{"compound": "manganese gallium selenide", "space_group": "#121", "method": "DFT (r2SCAN)", "Mn-projected ⟨ωph⟩ [cm^-1]": 164, "Ga-projected ⟨ωph⟩ [cm^-1]": 173, "Se-projected ⟨ωph⟩ [cm^-1]": 148}
{"compound": "K2Mn3V2O8(CO3)", "space_group": "P63/m", "method": "r2SCAN+U", "K-projected ⟨ωph⟩ [cm^-1]": 130, "Mn-projected ⟨ωph⟩ [cm^-1]": 190, "V-projected ⟨ωph⟩ [cm^-1]": 416, "C-projected ⟨ωph⟩ [cm^-1]": 1003, "O-projected ⟨ωph⟩ [cm^-1]": 436}
{"compound": "LaSiO3F", "space_group": "P-62c", "method": "DFT (r2SCAN)", "La-projected ⟨ωph⟩ [cm^-1]": 136, "Si-projected ⟨ωph⟩ [cm^-1]": 589, "O-projected ⟨ωph⟩ [cm^-1]": 485, "F-projected ⟨ωph⟩ [cm^-1]": 271}
{"compound": "Ba2InSbO6", "space_group": "Fm-3m", "method": "DFT (r2SCAN)", "Ba-projected ⟨ωph⟩ [cm^-1]": 108, "In-projected ⟨ωph⟩ [cm^-1]": 185, "Sb-projected ⟨ωph⟩ [cm^-1]": 247, "O-projected ⟨ωph⟩ [cm^-1]": 377}
{"compound": "Ba3CrZr2O9", "space_group": "#12", "method": "r2SCAN+U", "Ba-projected ⟨ωph⟩ [cm^-1]": 109, "Cr-projected ⟨ωph⟩ [cm^-1]": 302, "Zr-projected ⟨ωph⟩ [cm^-1]": 229, "O-projected ⟨ωph⟩ [cm^-1]": 377}
{"compound": "ZnCoP2O7", "space_group": "#14", "method": "r2SCAN+U", "Zn-projected ⟨ωph⟩ [cm^-1]": 177, "Co-projected ⟨ωph⟩ [cm^-1]": 193, "P-projected ⟨ωph⟩ [cm^-1]": 646, "O-projected ⟨ωph⟩ [cm^-1]": 526}
{"compound": "B-type lutetia", "method": "DFT (r2SCAN)", "Lu-projected ⟨ωph⟩ [cm^-1]": 139, "O-projected ⟨ωph⟩ [cm^-1]": 420}
{"compound": "SrAg2P4O12", "space_group": "P4/nbm", "method": "DFT (r2SCAN)", "Ag-projected ⟨ωph⟩ [cm^-1]": 79, "Sr-projected ⟨ωph⟩ [cm^-1]": 134, "P-projected ⟨ωph⟩ [cm^-1]": 628, "O-projected ⟨ωph⟩ [cm^-1]": 516}
{"compound": "Ag6GeO4(SO4)", "space_group": "I41/amd", "method": "DFT (r2SCAN)", "mean phonon frequency [cm^-1]": 324, "first-moment Debye temperature [K]": 621, "largest phonon band gap [cm^-1]": 240, "E_ZPE [meV/atom]": 60.2, "constant-volume specific heat capacity at 298 K [J/(g K)]": 0.356}
{"compound": "thallium arsenic selenide", "space_group": "#160", "method": "r2SCAN+rVV10", "Tl-projected ⟨ωph⟩ [cm^-1]": 43, "As-projected ⟨ωph⟩ [cm^-1]": 167, "Se-projected ⟨ωph⟩ [cm^-1]": 111}
{"compound": "GaGeSe3", "space_group": "#162", "method": "r2SCAN+rVV10", "Ga-projected ⟨ωph⟩ [cm^-1]": 127, "Ge-projected ⟨ωph⟩ [cm^-1]": 209, "Se-projected ⟨ωph⟩ [cm^-1]": 143}
{"compound": "NiCu2Zn", "space_group": "#123", "method": "DFT (r2SCAN)", "Ni-projected ⟨ωph⟩ [cm^-1]": 185, "Cu-projected ⟨ωph⟩ [cm^-1]": 176, "Zn-projected ⟨ωph⟩ [cm^-1]": 175}
{"compound": "molybdenum triiodide", "space_group": "#193", "method": "r2SCAN+U+rVV10", "Mo-projected ⟨ωph⟩ [cm^-1]": 159, "I-projected ⟨ωph⟩ [cm^-1]": 88}
{"compound": "BaCaMgP2", "space_group": "#36", "method": "r2SCAN+rVV10", "Ba-projected ⟨ωph⟩ [cm^-1]": 82, "Ca-projected ⟨ωph⟩ [cm^-1]": 181, "Mg-projected ⟨ωph⟩ [cm^-1]": 249, "P-projected ⟨ωph⟩ [cm^-1]": 221}
{"compound": "LiBa4Sb3O12", "space_group": "#229", "method": "DFT (r2SCAN)", "Li-projected ⟨ωph⟩ [cm^-1]": 220, "Ba-projected ⟨ωph⟩ [cm^-1]": 107, "Sb-projected ⟨ωph⟩ [cm^-1]": 234, "O-projected ⟨ωph⟩ [cm^-1]": 388}
{"compound": "CsCl-type HfRh", "method": "DFT (r2SCAN)", "Hf-projected ⟨ωph⟩ [cm^-1]": 111, "Rh-projected ⟨ωph⟩ [cm^-1]": 85}
{"compound": "SrCu(TeO3)2", "space_group": "#15", "method": "DFT (r2SCAN)", "Sr-projected ⟨ωph⟩ [cm^-1]": 118, "Cu-projected ⟨ωph⟩ [cm^-1]": 210, "Te-projected ⟨ωph⟩ [cm^-1]": 179, "O-projected ⟨ωph⟩ [cm^-1]": 409}
{"compound": "PrZr3F15", "space_group": "#160", "method": "DFT (r2SCAN)", "Pr-projected ⟨ωph⟩ [cm^-1]": 168, "Zr-projected ⟨ωph⟩ [cm^-1]": 244, "F-projected ⟨ωph⟩ [cm^-1]": 286}
{"compound": "CsNiCl3-type caesium cadmium bromide", "method": "r2SCAN+rVV10", "Cs-projected ⟨ωph⟩ [cm^-1]": 43, "Cd-projected ⟨ωph⟩ [cm^-1]": 98, "Br-projected ⟨ωph⟩ [cm^-1]": 93}
{"compound": "Tl2AgI3", "space_group": "#148", "method": "r2SCAN+rVV10", "Tl-projected ⟨ωph⟩ [cm^-1]": 38, "Ag-projected ⟨ωph⟩ [cm^-1]": 60, "I-projected ⟨ωph⟩ [cm^-1]": 69}
{"compound": "ordered In0.25Ga0.75N", "space_group": "#215", "method": "DFT (r2SCAN)", "In-projected ⟨ωph⟩ [cm^-1]": 175, "Ga-projected ⟨ωph⟩ [cm^-1]": 232, "N-projected ⟨ωph⟩ [cm^-1]": 572}
{"compound": "Er2CdS4", "space_group": "#227", "method": "DFT (r2SCAN)", "Er-projected ⟨ωph⟩ [cm^-1]": 105, "Cd-projected ⟨ωph⟩ [cm^-1]": 99, "S-projected ⟨ωph⟩ [cm^-1]": 238}
{"compound": "cadmium telluride", "space_group": "#181", "method": "r2SCAN+rVV10", "Cd-projected ⟨ωph⟩ [cm^-1]": 88, "Te-projected ⟨ωph⟩ [cm^-1]": 104}
{"compound": "CuAl3As2Se2", "space_group": "P-4m2", "method": "DFT (r2SCAN)", "Cu-projected ⟨ωph⟩ [cm^-1]": 116, "Al-projected ⟨ωph⟩ [cm^-1]": 304, "As-projected ⟨ωph⟩ [cm^-1]": 179, "Se-projected ⟨ωph⟩ [cm^-1]": 158}